Calculated properties

Compound	Case	Functional	Remark	Lowest-energy charge state over the entire Si0.75Ge0.25 bandgap [e]
O vacancy with added N near the interface of SiO2 on Si0.75Ge0.25(001) strained to Si	0.3 Å from interface 1 on the Si0.75Ge0.25 side	TASK	one site in one model; shallow levels aren't counted	-1